Simulation summary

At the PBEsol level, rhombohedral Bi2CaAg4 (R-3m, No. 166) shows a lowest optical phonon at the zone centre (negative if imaginary) of 37.78 cm⁻¹. According to rVV10, trigonal ReWS3Se (P3m1, No. 156) has a bulk modulus of 52 GPa. According to r2SCAN, monoclinic WLuO4 (P2/c, No. 13) (under an applied pressure of 15 GPa) has a longest distance from O to its first shell of neighbours of 2.396 Å and a change in volume of -7.381 %. According to BLYP+U, hexagonal PuCl3 (P63/m, No. 176) has a magnetic moment of 1.2 μB/atom.